{"compound": "alpha-quartz silica", "system": "carbon–carbon defect pair (C_Si–C_O), charge +1, spin 1/2, about C1 symmetry, nucleus: C with 2 O at 1.28 Å and 1 C at 1.45 Å, part of the defect, 1.45 Å from the atom with the most spin", "method": "r2SCAN on HSE06 geometries", "remark": "in a test radical the isotropic part was over 25% off the all-electron value", "isotropic ¹³C hyperfine coupling constant [MHz]": -3.86, "dipolar ¹³C hyperfine coupling constant T (A∥ = a_iso + 2T) [MHz]": 10.3}
{"compound": "dissociative electron ionisation of an isolated AsH₂(OH) molecule into AsH(OH)⁺, atomic hydrogen and 2 outgoing electrons", "method": "r2SCAN-D4//ωB97X-D3(BJ)", "remark": "not checked against measurements", "thermochemical reaction threshold ΔE(0 K) [eV]": 11.29}
{"compound": "gaseous Ga(acac)⁺", "system": "doublet, cation of: (acetylacetonato)gallium", "method": "ωB97X-D3(BJ)", "zero-point vibrational energy (ZPVE) [eV]": 3.093}
{"compound": "interstitial H at the Σ7 (321)[-111] symmetric tilt grain boundary in CsCl-type NiAl", "system": "most stable interstitial site, one solute atom per 0.92 nm²", "method": "r2SCAN", "remark": "not checked against measurements", "segregation energy relative to an interstitial site in bulk NiAl (negative = favourable) [eV]": -0.54}